DFT results

crystal & space group & case & theory & remark & result \\
\hline
H$_3$PO$_4$-aided aqueous reaction of water with the SiO$_2$ model cluster Si(OH)$_3$-OSi(OH)F$_2$ that breaks the Si–O bond & - & 3 added explicit waters, c(etchant) = 1 mol/L, along the associative path & PBE0-D3(BJ)/SMD//B3LYP-D4 & this method missed its lab check; the change with temperature is unreliable & log10 of the Eyring rate per bond in s⁻¹ (80 °C, 1 mol/L of etchant) 1.9; log10 of the Eyring rate per bond in s⁻¹ (160 °C, 1 mol/L of etchant) 1.7 \\
AbbA BaaB-stacked GaSe-type In$_2$SSe bilayer, upper layer S-In-In-Se and lower layer Se-In-In-S from the bottom & - & stacking written from the bottom layer up, anion sites capitalized & rev-vdW-DF2 & not checked against measurements & interlayer shear mode of rigid layers 14.0 cm-1; interlayer breathing mode of rigid layers 26.0 cm-1 \\
epi-Si$_{0.5}$Ge$_{0.5}$ on (001) Si with no strain relaxation & - & Si atom (bonded to 2 Si at 2.36 to 2.50 Å and 1 Ge at 2.40 Å; 2.0 Å from the defect's centre; 3.5 Å into the Si0.5Ge0.5 from the interface) at a Si vacancy (charge 0; 4.9 Å into the Si0.5Ge0.5 from the interface) in a stack & PBEsol ΔSCF on HSE06 geometries & atoms' shifts narrowly missed their lab check; one small model of the interface; the frozen core made Si's shifts 12% too large in test molecules & core-level Si 2p binding-energy shift (relative to the same atom without the defect) 0.06 eV; initial-state part of the Si 2p shift (relative to the same atom without the defect) 0.46 eV; final-state (screening) part of the Si 2p shift (relative to the same atom without the defect) -0.40 eV \\
wurtzite AlN & P63mc & O on N's site next to Ti on Al's site, charge 0, spin 1, about Cs symmetry, nucleus: N with 3 Al at 1.85 to 1.86 Å and 1 Ti at 2.14 Å, 2.14 Å from the atom with the most spin & PBEsol on HSE06 geometries & - & isotropic ¹⁴N hyperfine coupling a -2.51 MHz; axial ¹⁴N hyperfine coupling b (A∥ = a + 2b) 0.45 MHz; quadrupole coupling eQVzz/h of ¹⁴N -0.16 MHz; net spin on the atom (in its Voronoi cell) 0.039 electrons \\
tetragonal WSi$_2$ & I4/mmm & Rh incorporated on the W sublattice (Rh$_{W}$) & PBEsol on r2SCAN geometries & not checked against measurements; may not be converged with the cell's size & solution energy (against bulk Rh and bulk W) 0.83 eV \\
a-In-Ga-O (cation ratio In:Ga = 1:2) & - & O atom (bonded to 1 In and 2 Ga at 1.97 to 2.12 Å), defect-free, melt-quenched sample 4 & LAK on r2SCAN geometries & such values missed their lab check; a learned potential made the glass & quadrupole coupling C_Q of ¹⁷O 4.81 MHz \\
the gas-phase ligand exchange MoH2Cl2 + BH3 → MoH3Cl + BH2Cl & - & - & transition-state theory with Eckart tunneling on ωB97M-V//ωB97X-D3(BJ) & not checked against measurements; in ωB97M-V at 300 °C it's limited by the products' separation, so only an upper bound; overstated, as the saddle lies below the reactants; the pair may be trapped as a complex & log10 of the rate constant in cm³ molecule⁻¹ s⁻¹ (100 °C, high-pressure limit) -16.1; log10 of the rate constant in cm³ molecule⁻¹ s⁻¹ (200 °C, high-pressure limit) -14.6; log10 of the rate constant in cm³ molecule⁻¹ s⁻¹ (300 °C, high-pressure limit) -13.6; log10 of the rate constant in cm³ molecule⁻¹ s⁻¹ (400 °C, high-pressure limit) -12.8 \\
(100)-oriented Si$_{0.5}$Ge$_{0.5}$ (2×1 surface reconstruction, termination of 1 Cl/dimer atom) & - & one impact of a neutral 35 eV Ar atom, θ = 0°, impact point 0.1 Å from the uppermost Si atom, impact parameter 0.64 Å to an Cl at +1.9 Å and 0.10 Å to an Si at 0 Å relative to the top, T$_s$ = 0 K, depth positive below the highest host atom, negative above & r2SCAN molecular dynamics & the slab is thin for this impact; one trajectory, not a mean & depth of the projectile (at 35 fs) -2.48 Å; depth of the projectile (at 45.8 fs) -2.19 Å; depth of the projectile (at 113.7 fs) -1.67 Å; depth of the projectile (at 233.3 fs) -3.00 Å; depth of the projectile (at 329.3 fs) -4.85 Å; depth of the projectile (at 395.3 fs) -6.69 Å \\
reaction Rh(Me-amd)(CO)$_2$* → Rh(CH$_3$NC(CH$_3$)NCH$_2$)(CO)$_2$* + H* on Rh(111) precovered with 10.2 O per nm² & - & 1.57 nm² cell, Me-amd: N,N'-dimethylacetamidinate & r2SCAN+rVV10//rev-vdW-DF2 & the same calculation in rev-vdW-DF2 missed its lab check on clean surfaces' barriers; any barrier to entering the layer is left out; the slab's lower magnetic state isn't used & energy of the transition state relative to the gas-phase reactant -1.47 eV \\
amorphous InGaZnO4 with 6.9 OH per nm² & - & band of the bend of OH bonded to Al and In (the higher in wavenumber of 2 such; one mode per cell) at the reacting site after the step O-H* + AlMe3 → O-AlMe2* + CH4, 1.2 nm² cell & r2SCAN+rVV10 & not checked against measurements; one small patch, and a learned potential made the glass; the product may have lower forms & infrared intensity (per cell, field normal to the surface) 68 km/mol \\
monoclinic ZrO$_2$ & - & Ge–N complex (Ge$_{Zr}$–N$_{O}$), lowest-energy configuration for each charge state & DD-r2SCAN & not checked against measurements & relaxation volume (charge +1, Fermi level at the valence band top) -0.7 Å³; relaxation volume (charge +1, Fermi level at the conduction band bottom) -0.4 Å³; slope of the formation energy with tensile biaxial strain in the (001) plane (charge +1, Fermi level at the valence band top) 98 meV/%; slope of the formation energy with tensile strain under uniaxial stress along [100] (charge +1, Fermi level at the valence band top) 27 meV/% \\
β-Ga2O3 & C2/m & Be on Ga's site next to Ti on Ga's site, charge +1, spin 1/2, on the Ga site with 4 O at a mean 1.84 Å and the Ga site with 6 O at a mean 2.00 Å, about Cs symmetry, nucleus: Ti with 6 O at 1.87 to 2.10 Å, part of the defect, 3.51 Å from the atom with the most spin & DD-PBE0 on HSE06 geometries & - & net spin on the atom (in its Voronoi cell) -0.001 electrons \\
(101)-oriented alpha-cristobalite SiO$_2$ with a silanol number of 4.9 OH/nm2 (all single silanols) & - & reaction O-SiH2(NMe2)* + H2O → O-SiH2(OH)* + HNMe2 (co-reactant's ligand exchange; following O-H* + SiH2(NMe2)2 → O-SiH2(NMe2)* + HNMe2; the grafted Si is bonded to one O of the surface), 1.63 nm² supercell & r2SCAN+rVV10 & - & lower bound on the transition state's imaginary frequency 229 cm-1 \\
fourth transition state in the aqueous cleavage of the Ge-N bond of GeF3-NH2 (a cluster model of the oxidised surface of a nitride of Ge) by acid hydrolysis with H3O⁺ & - & 3 further explicit waters, etchant at 1 mol/L, associative path; at this point: Ge-N breaks and 2 H transfers & ωB97M-V/SMD//B3LYP-D4 & - & Ge-N Wiberg bond order (bond to the leaving group) 0.09; intrinsic atomic orbital charge on the central Ge 1.88 e; intrinsic atomic orbital charge on the leaving N -0.84 e \\
exit-channel complex of the gas-phase HfHCl$_3$ + SiH$_4$ → HfH$_2$Cl$_2$ + SiH$_3$Cl ligand exchange & - & singlet state & ωB97X-D3(BJ) & - & Si-Cl distance (bond that the reaction forms) 2.11 Å; Si-Cl Mayer bond order (bond that the reaction forms) 0.94 \\
amorphous In-Zn oxide (In:Zn = 2:1) & - & O atom (bonded to 2 In and 2 Zn; 2.83 Å from the defect) at an O vacancy holding two H (charge 0; as two H on metals; the missing O was bonded to 4 In; nearest metals In at 2.1 Å, In at 2.3 Å, In at 2.4 Å, In at 2.8 Å and Zn at 3.7 Å) & r²SCAN & such values missed their lab check; a learned potential made the glass & quadrupole coupling C_Q of ¹⁷O 4.10 MHz; field-gradient asymmetry η 0.32 \\
β-Si3N4 & P63/m & Ge on Si's site next to Hf on Si's site, charge -1, spin 1/2, about C1 symmetry, nucleus: N with 3 Si at 1.72 to 1.76 Å, 3.18 Å from the atom with the most spin & HSE06 & this charge is never the stable one & principal ¹⁴N hyperfine value (smallest in size) 32.2 MHz; principal ¹⁴N hyperfine value (middle in size) 32.4 MHz; principal ¹⁴N hyperfine value (largest in size) 37.7 MHz; core-polarization part of the isotropic ¹⁴N hyperfine coupling -0.97 MHz \\
ZrSiO4 & I41/amd & interstitial H next to interstitial H, charge -1, spin 1/2, about C1 symmetry, nucleus: Zr with 8 O at 2.19 to 2.33 Å and 1 H at 2.31 Å, with the most spin & PBEsol on HSE06 geometries & this charge is never the stable one & net spin on the atom (in its Voronoi cell) 0.403 electrons \\
one additional N atom incorporated in an amorphous Ta$_{50}$C$_{25}$N$_{25}$ matrix & - & one cell, migration-limiting saddle on the easiest endless route, neighbours C 1.48 Å, Ta 2.06 Å, Ta 2.06 Å, Ta 2.09 Å, zero-point energy not included & PBEsol on rescaled r2SCAN geometries & not checked against measurements; a cell of the glass isn't fully settled; the settled glass's own saddles weren't calculated, which makes the barrier unsure; a most stable site has a host atom moved to another place, and a lower one may have been missed; exchange with the host's own atoms wasn't searched, and may be easier; for H in metallic glasses such barriers are mostly above the measured ones; a learned potential made the glass & activation energy of diffusion 3.54 eV \\
free-standing (001) slab of monoclinic (P21/c) ZrO$_2$ with 6 cation layers & - & p(2×1), clean surfaces, 1 Hf on Zr sites per 54 Å², dopants in the top cation layer & one-shot HSE06 on r2SCAN+rVV10 orbitals and geometries & not checked against measurements & solution energy (taking up monoclinic HfO2 and giving off monoclinic ZrO2) 0.063 eV per Hf \\
an extra Ni atom in amorphous SnO2 & - & charge +3, Fermi level at mid-gap, mean over cells' lowest sites & DD-PBE0 on r2SCAN geometries & not checked against measurements; a learned potential made the glass & solution energy (against a free Ni atom) -7.71 eV \\
amorphous In-Zn oxide (In:Zn = 1:5) & - & Zn atom (bonded to 4 O; 3.93 Å from the defect) at an O vacancy (charge +2; the missing O was bonded to 4 Zn; nearest metals Zn at 2.0 Å, Zn at 2.1 Å, Zn at 2.3 Å, Zn at 2.5 Å and Zn at 3.3 Å) & HSE06 on r2SCAN geometries & such values missed their lab check; a learned potential made the glass; includes a lasting rearrangement of the glass & quadrupole coupling C_Q of ⁶⁷Zn -28.1 MHz \\
orthorhombic TiSi$_2$ & Cmcm & bound C–vacancy pair, with the vacancy on the Ti site,, 3 Si and 2 Ti around C, counting the energy to form the vacancy, diamond as the C source, removed Ti placed in a pure Ti reservoir & RPBE on rescaled r2SCAN geometries & not checked against measurements & solution energy (without zero-point energy) 4.36 eV \\
reaction Co(acac)2(g) + 6 O2(g) → Co(s) + 6 CO2(g) + 4 CO(g) + 7 H2(g) & - & acac: acetylacetonate & optB88-vdW//rev-vdW-DF2 & this method missed its lab check, putting depositions too far uphill & electronic reaction energy -17.82 eV; reaction free energy with each gas at 1 bar (200 °C) -25.57 eV; reaction free energy with each gas at 1 bar (300 °C) -26.87 eV; reaction free energy with each gas at 1 bar (400 °C) -28.20 eV \\
isolated Au adatom on Ru(0001) under 1.5% biaxial compressive strain & - & - & transition-state theory on RPBE with r2SCAN+rVV10's prefactor & not checked against measurements & rate per path of hopping in the easiest direction (25 °C) 3.8e+10 s⁻¹ \\
Br/Pt(111) with 5.0 Br atoms nm⁻² adsorbed on the originally clean surface & - & 0.80 nm² surface cell & rev-vdW-DF2//r2SCAN+rVV10 & r2SCAN+rVV10 missed its lab check on level shifts; r2SCAN+rVV10's magnetism here may be an artefact & change in work function from the unmodified surface -0.90 eV \\
solid Cr(C11H12O)(CO)3 (C11H12O has SMILES C=C(C)C1Cc2ccccc2O1) & - & molecular crystal, space group P43212, 8 formula units per primitive cell & rev-vdW-DF2 & - & mean Cr-C bond length 2.097 Å; shortest intermolecular O-H contact 2.25 Å; shortest intermolecular C-H contact 2.74 Å; shortest intermolecular C-C contact 3.37 Å; shortest intermolecular Cr-C contact 4.24 Å \\
a-Ga-Zn-O (cation ratio Ga:Zn = 2:1) & - & O atom (bonded to 2 Ga; 1.63 Å from the defect) at interstitial H (charge -1; as a hydroxyl; nearest metals Zn at 2.3 Å, Ga at 2.4 Å, Ga at 2.5 Å, Zn at 2.6 Å and Ga at 3.3 Å) & r²SCAN & such values missed their lab check; a learned potential made the glass; it may ionize in a larger cell; metals trap two of the electrons & quadrupole coupling C_Q of ¹⁷O -4.23 MHz; field-gradient asymmetry η 0.78 \\
amorphous oxide with a metal composition of In:Ga:Zn = 3:1:2 & - & O atom (of a hydroxyl; neighbours Zn at 2.00 Å (which has 4 O), In at 2.21 Å (5 O), In at 2.27 Å (6 O); H at 0.971 Å; 0.97 Å from the defect) at interstitial H (charge +1; as a hydroxyl; nearest metals Zn at 2.2 Å, Ga at 2.5 Å, In at 2.6 Å, In at 2.9 Å and In at 2.9 Å), smeared by 1 eV, energy axis anchored to the peak position measured for ZnO & r2SCAN with a full core hole & such values missed their lab check; a learned potential made the glass & onset of the O K-edge absorption (where the cross-section reaches 0.25 Mb) 533.65 eV; centroid of the O K-edge absorption (over 528 to 548 eV) 539.38 eV; peak energy of the O K-edge absorption (1st of 3 peaks) 536.2 eV; peak energy of the O K-edge absorption (2nd of 3 peaks) 537.7 eV; peak energy of the O K-edge absorption (3rd of 3 peaks) 540.2 eV \\
rutile GeO$_2$ & - & Sc incorporated on the Ge sublattice (Sc$_{Ge}$), lowest-energy configuration for each charge state & DD-r2SCAN & the supercell may bias an open shell's anisotropy; not checked against measurements & slope of the formation energy with tensile biaxial strain in the (001) plane (charge 0) -187 meV/%; slope of the formation energy with tensile strain under uniaxial stress along [100] (charge 0) -49 meV/% \\
a single W adatom on Cu(111) with Cr in a quarter of its top layer & - & - & transition-state theory on RPBE with PBEsol's prefactor & not checked against measurements; functionals disagree on its spin; the added element's arrangement is assumed & rate per path of hopping in the easiest direction (25 °C) 0.044 s⁻¹; rate per path of hopping in the easiest direction (100 °C) 23 s⁻¹; rate per path of hopping in the easiest direction (250 °C) 30000 s⁻¹; rate per path of hopping in the easiest direction (400 °C) 1.6e+06 s⁻¹ \\
single nickel adatom at a close-packed step of Ir(100) & - & - & r2SCAN+rVV10 & this method missed its lab check on barriers; functionals disagree on its spin & hopping barrier on the upper terrace 0.904 eV; hopping barrier along the step's foot 0.798 eV; barrier for descending the step by a hop, from its upper edge 1.173 eV; Ehrlich-Schwoebel barrier by a hop (descent saddle less terrace saddle) 0.312 eV; barrier for descending the step by exchange, from its upper edge 1.661 eV; Ehrlich-Schwoebel barrier by exchange (descent saddle less terrace saddle) 0.799 eV \\